HSE06 run on oxygen vacancy (V_O) close to the interface between amorphous Al2O3 and amorphous InGa3Zn2O8, interface 1, depth 4.0 Å into a-InGa3Zn2O8, CN(Ga) = 2, CN(In) = 1 (remark: one site in one model; the glass itself may hold the carrier; a nearby site is lower; a lower state of another sort isn't counted; not converged with the cell's size; a lower structure may be missing; this method missed its lab check) finished: ε(+2/0) − E_VBM, a-InGa3Zn2O8 = 2.44 eV, Ec − E(+2/0), amorphous InGa3Zn2O8 = 0.42 eV, ε(+2/0) − E_VBM, a-Al2O3 = 2.20 eV, Ec − E(+2/0), amorphous Al2O3 = 3.23 eV
HSE06 run on an O vacancy near the interface of amorphous HfO2 on amorphous InGa3Zn2O8, 0.2 Å into the amorphous HfO2 from interface 1 (remark: one site in one model; one charge is only metastable; includes a wider rearrangement of the stack; a lower structure may be missing; this method missed its lab check) finished: ε(+2/0) − E_VBM, a-InGa3Zn2O8 = 3.86 eV